Computed values

## orthorhombic CdZrSnS4(101) (Imma)
r2SCAN+rVV10 results
surface energy: 0.28 J/m2

## trigonal Ga3AlAs4(11-20) (P3m1)
r2SCAN+rVV10 results
surface energy: 0.80 J/m2

## tetragonal AgZn2InTe4(102) (I-4)
r2SCAN+rVV10 results
remark: may be polar
surface energy: 0.51 J/m2

## trigonal KSrCu2Sb2(0001) (P-3m1)
r2SCAN+rVV10 results
surface energy: 0.54 J/m2

## rhombohedral SrPbHg6Ti8O24(11-23) (R3)
r2SCAN results
surface energy: 0.67 J/m2

## hexagonal Sc3B5C(10-10) (P-62m)
r2SCAN results
surface energy: 2.82 J/m2

## Zr2Rh2GeTe (P-4m2), (100) surface
PBEsol results
remark: may be polar
surface energy: 1.73 J/m2

## tetragonal Rb2In2Sb2I(107) (I4/mmm)
PBEsol results
surface energy: 0.18 J/m2